Computed values

CdTe (F-43m) with Cu replacing 3.12% of the Cd atoms (4.5×10²⁰ cm⁻³), without spin-orbit coupling, r2SCAN+rVV10 cell size and shape kept as before doping, periodically spaced neutral dopants
functional: DFT-r2SCAN
remark: not checked against measurements
number of free holes per dopant: 1

InSb (F-43m) with Cd replacing 3.12% of the In atoms (4.5×10²⁰ cm⁻³), without spin-orbit coupling, r2SCAN+rVV10 cell size and shape kept as before doping, periodically spaced neutral dopants
functional: DFT-r2SCAN
remark: not checked against measurements
number of free holes per dopant: 1

GaAlAs₂ in the P-4m2 structure with 12.5% Cd occupancy of the Ga sublattice (1.4×10²¹ cm⁻³), chemically ordered alloy, periodic neutral impurities, r2SCAN lattice of the undoped host, spin-orbit coupling neglected
functional: HSE06 on r²SCAN geometries
remark: not checked against measurements
number of free holes per dopant: 1
calculated band gap of the undoped host: 1.824 eV

AlP (F-43m) with C on 6.25% of the P sites (1.5×10²¹ cm⁻³), periodic array of neutral dopants, at the undoped r2SCAN lattice, no spin-orbit coupling
functional: TASK on r²SCAN geometries
remark: not checked against measurements
number of free holes per dopant: 1

GaAlAs₂ in the P-4m2 structure with 12.5% Cd occupancy of the Al sublattice (1.4×10²¹ cm⁻³), chemically ordered alloy, periodic neutral impurities, r2SCAN lattice of the undoped host, spin-orbit coupling neglected
functional: HSE06 on r²SCAN geometries
remark: not checked against measurements
number of free holes per dopant: 1
calculated band gap of the undoped host: 1.824 eV